Simulation summary

According to PET-OMAD-S (machine-learned potential), Sn2SSe in R-3m (-1% biaxial strain in the (10-10) plane) has an energy relative to the unstrained structure of 0.995 meV atom⁻¹ and a mean biaxial stress (tension positive) of -0.615 GPa. At the MEAM (force field) level, MnFeCo$_{3}$Ni$_{3}$ in P$\bar{4}$m2, tetragonal (under biaxial strain of +2.4% in the (001) plane) shows an energy relative to the unstrained structure of 9.365 meV atom⁻¹ and a mean biaxial stress (tension positive) of 5.284 GPa. According to PBEsol, In2GaAlSb4 in P3m1 (-1.2% biaxial strain in the (0001) plane) has an energy relative to the unstrained structure of 2.954 meV atom⁻¹ and a mean biaxial stress (tension positive) of -1.269 GPa. At the r2SCAN level, Sr$_{4}$ZrTi$_{3}$O$_{12}$ in Pmmm, orthorhombic (under biaxial strain of +1% in the (010) plane) shows an energy relative to the unstrained structure of 2.575 meV atom⁻¹ and a mean biaxial stress (tension positive) of 3.515 GPa. At the PET-MAD-S 1.6 (machine-learned potential) level, WTiSi2 in Pm (+1.6% uniaxial strain along [100]) (remark: doubtful: it relaxed to a cell whose proportions differ from the given one's by over 8%) shows an energy relative to the unstrained structure of 3.467 meV atom⁻¹ and an applied uniaxial stress (σ > 0 for tension) of 4.715 GPa. At the GFN1-xTB (tight binding) level, SiSn in C2/c, monoclinic (under biaxial strain of -0.5% in the (001) plane) shows an energy relative to the unstrained structure of 0.384 meV atom⁻¹ and a mean biaxial stress (tension positive) of -0.448 GPa. According to PBE+D3(BJ), indium monotelluride in P6$_{3}$/mmc, hexagonal (under biaxial strain of -2.4% in the (0001) plane) has an energy relative to the unstrained structure of 8.316 meV atom⁻¹ and a mean biaxial stress (tension positive) of -1.599 GPa. According to PET-OMAD-S (machine-learned potential), Ga$_{5}$AlN$_{5}$P in P3m1, trigonal (under biaxial strain of +4.5% in the (0001) plane) has an energy relative to the unstrained structure of 46.58 meV atom⁻¹ and a mean biaxial stress (tension positive) of 12.34 GPa. According to PET-OMat-S (machine-learned potential), RuNiGeSi in P2$_{1}$, monoclinic (-1% uniaxial deformation along [010]) has an energy relative to the unstrained structure of 0.668 meV atom⁻¹ and an applied uniaxial stress (σ > 0 for tension) of -1.703 GPa. According to MACE-MPA-0 (machine-learned potential), Cu$_{2}$GaAlSe$_{4}$ in I$\bar{4}$, tetragonal (-1.5% uniaxial deformation along [001]) has an energy relative to the unstrained structure of 0.663 meV atom⁻¹ and an applied uniaxial stress (σ > 0 for tension) of -0.613 GPa. At the PBEsol level, Pb$_{2}$SeTe in P4mm, tetragonal (+1% uniaxial deformation along [001]) shows an energy relative to the unstrained structure of 0.672 meV atom⁻¹ and an applied uniaxial stress (σ > 0 for tension) of 0.710 GPa. At the GFN1-xTB (tight binding) level, SiGe$_{3}$ in P3m1, trigonal (under biaxial strain of +3% in the (0001) plane) shows an energy relative to the unstrained structure of 18.95 meV atom⁻¹ and a mean biaxial stress (tension positive) of 3.969 GPa.